Tl2HgSe2 (space group Pbam), (010) surface, 11.4 Å film by DFT (PBEsol) -> E_vac − E_CBM 4.42 eV
U2Ni2In (space group P4/mbm), (100) surface, 3.7 Å film by DFT-LDA -> electron work function 3.80 eV
Hf₅Bi₄(001) slab (space group I4/m, #87), 3.8 Å film by HSE06 hybrid DFT -> theoretical E_gap 0.00 eV
PtNi₅Al₆(010) slab (space group Cmmm, #65), 18.5 Å film by EAM (force field) -> specific surface energy 1.14 J m⁻²
Rh₄Cu(110) slab (space group I4/m, #87), 12.6 Å film by r2SCAN meta-GGA -> mean NN distance 2.577 Å, distance between the top and bottom atomic planes of the slab 11.40 Å, min. internuclear distance 2.514 Å
Pd₃Se₂(100) slab (space group Cmcm, #63), 3.6 Å film by DFT (PBEsol) -> electron work function 4.84 eV
CuSn₂(110) slab (space group Fm3̄m, #225), 11.3 Å film by HSE06 hybrid DFT (remark: doubtful: it includes the strain energy of another functional's geometry) -> specific surface energy 0.53 J m⁻²
MgY₂Ag (space group P4/mmm, #123) by OFR2 (remark: doubtful: it includes the strain energy of another functional's geometry) -> enthalpy of formation -0.20 eV per atom